First-principles data

Formula; Symmetry; Functional; ⟨q_Bader⟩(Ta) [e]; ⟨q_Bader⟩(N) [e]
Ta4N5; No. 87; r2SCAN; 2.20; -1.76